Simulation summary

Task: estimate the r2SCAN result for AgCuCoSn (space group F-43m).
Answer: magnetization M 0.43 μB/atom

Task: estimate the LDA result for VSe2 (space group P-3m1) (on the lattice of HfSe2).
Answer: magnetization M 0.36 μB/atom

Task: estimate the optB88-vdW result for Sr3Ru2O7 (space group I4/mmm).
Answer: magnetization M 0.32 μB/atom

Task: estimate the PBEsol result for tetragonal FeCo$_{2}$Pt$_{2}$ (space group No. 139).
Answer: magnetization M 1.40 μB/atom

Task: estimate the PBE result for tetragonal MnCoPd$_{3}$Cu$_{3}$ (space group No. 115).
Answer: magnetization M 0.82 μB/atom

Task: estimate the PBE result for orthorhombic Cr$_{2}$MoO$_{9}$ (space group No. 65).
Answer: magnetization M 0.03 μB/atom

Q: What does r2SCAN give for rhombohedral SbFeNi$_{2}$O$_{6}$ (space group No. 146)?
A: The magnetization M is 0.50 μB/atom.

Task: estimate the LDA result for orthorhombic Fe$_{3}$Ni$_{3}$Si$_{2}$ (space group No. 47) (+2% biaxial strain in the (100) plane, other dimensions held).
Answer: magnetization M 0.79 μB/atom